Simulation summary

| Compound | Space group | System | Method | Remark | Result |
|---|---|---|---|---|---|
| La₃Ta₂N₆ | I4/mmm | r2SCAN structure | r²SCAN + Boltzmann transport with a constant mean free path | not checked against measurements | orbital MR (B ⊥ I, Bλ = 100 T nm, three-axis average) 1.3 %; orbital MR (B ⊥ I, Bλ = 1000 T nm, three-axis average) 46 %; orbital Δρ/ρ (B ∥ I, three-axis average, Bℓ = 100 T nm) 0.33 %; orbital Δρ/ρ (B ∥ I, three-axis average, Bℓ = 1000 T nm) 5.2 % |
| La replacing Hf in amorphous HfO₂ between ruthenium (0001) electrodes | - | 9.4 Å from the electrode's outer plane at interface 2, in the amorphous HfO2, at a site bonded to 7 O, 10.5×10¹³ per cm² | LAK | one site in one model | defect charge state q at the Fermi level of the electrode -1 e; Bader charge transfer from defect to electrode, in electrons gained by the electrode -0.40; Bader charge on La 2.21 e |
| Pca2₁ ZrO₂ with 3.12% Mg on cation sites, compensated by vacancies on 1.56% of O sites | - | (111) film at +3% biaxial strain, one quasi-random Zr31MgO63 cell, single domain, axis 1 the long one and 3 along the polarization as counted from fluorite | r²SCAN+rVV10 | not checked against measurements; the polar phase is strongly distorted | stress-form piezoelectric constant (e33) -1.26 C m⁻²; stress-form piezoelectric constant (e31) -2.24 C m⁻²; stress-form piezoelectric constant (e32) -2.50 C m⁻²; stress-form piezoelectric constant (e15) -0.24 C m⁻²; stress-form piezoelectric constant (e24) 1.12 C m⁻² |
| amorphous InGaZnO4 of low density (4.75 g/cm³) | - | In atom (bonded to 5 O at 2.06 to 2.19 Å), defect-free, quenched sample 4 | r²SCAN with semicore states | such values missed their lab check, which had only other elements; a learned potential made the glass | ¹¹⁵In NQCC (C_Q) 314 MHz |
| Ba₂PdP₃ | P2₁/c | r2SCAN structure, axes a < b < c | r²SCAN + SOC | without dispersion, so weakly bound layers or chains may lie too far apart | resistivity × mean free path (constant MFP, based on direction-averaged conductivity) 50.0 ×10⁻¹⁶ Ω m² |
| aminated (001) surface of monoclinic HfO₂ with 3.8 bridging NH₂ and 3.8 bridging OH groups per nm² | - | Cl atom (in Cl3Hf; bonded to Hf; accepting an H bond from N; one of 2 alike) of the adsorbed product of the step N-H* + HfCl4 → N-HfCl3* + HCl, coverage 0.95 per nm² | PBEsol ΔSCF on r²SCAN+rVV10 geometries | not checked against measurements; the surface is metastable, as it has a lower form; the product may have lower forms | Cl 2p3/2 CLS vs. Hf-bonded Cl in gas-phase HfCl₄ -3.40 eV |
| Ca_Pb defect at a head-to-tail 90° (101) domain wall in tetragonal PbTiO₃ | - | charge 0, defect at (0, 0, 0) of the non-polar parent's cell, one defect per 89 Å² of wall | HSE06 on r²SCAN+rVV10 geometries | not checked against measurements | defect–domain-wall binding energy (positive = attractive) 0.007 eV; abs(E_domain 1 − E_domain 2) of the defect 0.005 eV |
| HF-induced Si–Si bond scission in the silicon model cluster Si(OH)₃–SiH₃ in the aqueous phase | - | 4 further explicit waters, etchant at 1 mol/L, associative path | DLPNO-CCSD(T)/CBS//B3LYP-D4 plus ωB97M-V/SMD solvation | this method missed its lab check | reactant-complex free energy at 25 °C, referenced to the free reactants 22.8 kJ mol⁻¹; activation free energy from the separated reactants to the first transition state (Si–F bond formation) at 25 °C 69.6 kJ mol⁻¹; G_rel of the 1st intermediate (adduct, T = 25 °C, referenced to separated reactants) 43.8 kJ mol⁻¹; free energy of the second transition state (Si–Si bond breaking) with respect to the isolated reactants at 25 °C 76.7 kJ mol⁻¹; Gibbs free energy of the second intermediate (bond cleaved, new group on the central atom) relative to the separated reactants at 25 °C 65.4 kJ mol⁻¹; free energy of the H-transfer transition state TS3 relative to the isolated reactants at 25 °C 71.1 kJ mol⁻¹ |
| 4-atom Cu cluster on Ru(0001), with a full layer of H in fcc hollows | - | lowest form found, unreacted with the surface | r²SCAN+rVV10 | this method missed its lab check; rests on an intact structure that is metastable against reacting with the surface | Eb/n relative to isolated adatoms (positive = attractive) 0.42 eV; E_(N−1) + E1 − EN (adsorbed clusters and isolated adatom) 0.37 eV; E_form per atom (vs. bulk metal) 0.90 eV; Eb = (E_slab + n E_atom − E_cluster/slab)/n 3.23 eV; fragmentation energy, N → 2 + 2 atoms, both fragments adsorbed 0.96 eV |
| β-Si3N4 | P63/m | C on N's site next to interstitial O, charge 0, Cs symmetry | r²SCAN | - | d(O–C) at the defect 1.378 Å; net integrated spin magnetization 1 Bohr magnetons |
| ZnTe | F4̄3m | ruthenium atom occupying a zinc lattice site | DD-RSH-CAM | - | lowest thermodynamically stable charge state -1 e |
| gaseous Cu(OMe) | - | name: methoxocopper | ωB97X-D3(BJ) | - | Hirshfeld charge of the copper atom 0.44 e; total Hirshfeld charge of the OCH₃ ligand -0.44 e |
| gas-phase reaction TiCl3(NEt2) → TiHCl3 + EtN=CHMe | - | - | r²SCAN-D4//PBE0-D3(BJ) | not checked against measurements | ΔH(298 K) of reaction 226.1 kJ mol⁻¹ |
| single Pt adatom on the Si-terminated I4/mmm Pt₂Si(001) surface | - | ideal cut, lowest-energy termination | RPBE | not checked against measurements; this ideal face wouldn't be stable in equilibrium | effective formation energy (stoichiometric bulk reference, 300 °C) 0.62 eV |
| Ge(001)-(2×1), bare except at the reaction site | - | reaction SiCl2* → SiCl* + Cl* (decomposition of an adsorbed fragment; the group's Cl moves to a surface Ge atom that is bonded to its site) bridging neighbouring atoms of two dimers in one row (Ge and Ge), 2.56 nm² cell | transition-state theory on rev-vdW-DF2//r²SCAN+rVV10 | r2SCAN+rVV10 missed its lab check on barriers | log10 k (k in s⁻¹) at 300 °C 7.6; log10 k (k in s⁻¹) at 400 °C 8.3; log10 k (k in s⁻¹) at 500 °C 8.9 |
| the gas-phase ion-pair formation e⁻ + Si(O)H2 → Si(O)H⁺ (rearranged) + H⁻ + e⁻ | - | - | r²SCAN-D4//ωB97X-D3(BJ) | not checked against measurements | 0 K thermochemical limit for the reaction 9.28 eV |
| pristine Ir(111) | - | O atom (bonded to 2 O, and to Ir of the surface) of intact adsorbed O3, coverage 0.98 per nm² | r²SCAN ΔSCF on r²SCAN+rVV10 geometries | not checked against measurements; at best metastable, as a reacted form is lower | core-level O 1s binding-energy shift (relative to O bonded to 2 O in gaseous O3, after adding the adsorbate-free surface's work function) -8.96 eV; initial-state part of the O 1s shift (relative to O bonded to 2 O in gaseous O3, after adding the adsorbate-free surface's work function) -3.49 eV; final-state (screening) part of the O 1s shift (relative to O bonded to 2 O in gaseous O3, after adding the adsorbate-free surface's work function) -5.47 eV |
| 4-layer WS₂ slab with stacking order AbA BcB CaC AbA | - | sites lettered from the bottom, anions in capitals, doped by two symmetric gates, carriers at 300 K, atoms held fixed, steps are vacuum above minus below, each extrapolated to the plane midway between the outermost atoms | rev-vdW-DF2 | the same calculation in r2SCAN+rVV10 missed its lab check | ΔV at ne = 3×10¹³ cm⁻² -28.3 mV |
| S–Nb pair (neutral atoms, isolated) | - | lowest electronic state found, relative to the separate atoms | scalar-relativistic CCSD(T) | not checked against measurements | pair interaction energy at an interatomic distance of 0.6 Å 703.8 eV; pair interaction energy at an interatomic distance of 0.7 Å 436.7 eV; pair interaction energy at an interatomic distance of 0.8 Å 280.2 eV; pair interaction energy at an interatomic distance of 0.9 Å 179.6 eV; pair interaction energy at an interatomic distance of 1 Å 113.8 eV; pair interaction energy at an interatomic distance of 1.1 Å 71.95 eV |
| Pt₂Si₃ | P6₃/mmc | - | rev-vdW-DF2 | has imaginary modes | top of the phonon spectrum, neglecting LO/TO splitting 391 cm⁻¹; ZPE 0.038 eV/atom; molar vibrational entropy at 298 K (per mole of formula units) 159.5 J/(mol K) |
| amorphous Ga-Zn-O with Ga:Zn = 1:1 | - | O atom (bonded to 1 Ga and 3 Zn; 3.82 Å from the defect) at interstitial H (charge -1; as a hydroxyl; nearest metals Ga at 2.3 Å, Zn at 2.5 Å, Zn at 2.8 Å, Zn at 2.9 Å and Zn at 3.0 Å) | r²SCAN | such values missed their lab check; a learned potential made the glass; metals trap two of the electrons, and in HSE06 such forms are almost never as stable as charge +1; includes a lasting rearrangement of the glass; the sign means little, as η is near 1 | nuclear quadrupole coupling constant C_Q of ¹⁷O -3.11 MHz; electric field gradient asymmetry parameter 0.96 |
| the aqueous cleavage of the Si-F bond of Si(OH)3-F by water (helped by NH4⁺) | - | 3 further explicit waters, etchant at 1 mol/L, associative path | r²SCAN-D4/SMD//B3LYP-D4 | this method missed its lab check | reactant-complex free energy at 25 °C, referenced to the free reactants 7.4 kJ mol⁻¹; activation free energy from the separated reactants to the first transition state (Si–O bond formation) at 25 °C 41.3 kJ mol⁻¹; G_rel of the 1st intermediate (adduct, T = 25 °C, referenced to separated reactants) 33.4 kJ mol⁻¹; G_rel of intermediate 2 (adduct, 25 °C, reference: reactants at infinite separation) 37.1 kJ mol⁻¹; Gibbs free energy of the third transition state (Si–F cleavage with 2 H transfers) relative to the separated reactants at 25 °C 63.5 kJ mol⁻¹; ΔGPC relative to isolated reactants (T = 25 °C) 25.4 kJ mol⁻¹ |
| methylated amorphous SiO₂ as a model for SiOCH, with 2.8 Si–CH₃ nm⁻² and 1.4 OH nm⁻² | - | reaction O-H* + Ru(cymene)(chd) → O-Ru(cymene)(chd·H)* (Ru(cymene)(chd) = (1,3-cyclohexadiene)(p-cymene)ruthenium) at a full inhibitor layer of acetic acid (bound by AcOH + OH* → C2H3O2* + H2O; 0.7 per nm²), 1.45 nm² cell | r²SCAN+rVV10 | not checked against measurements; one patch of a glass that a learned potential made; the slab may have a lower form | reaction energy from the separated reactants to the adsorbed products -0.26 eV |
| I atom loss from gaseous CoI(CO)₂ to form Co(CO)₂ | - | - | r²SCAN-D4//ωB97X-D3(BJ) | not checked against measurements; the double hybrid and the other functionals disagree | BDE at 0 K 2.74 eV |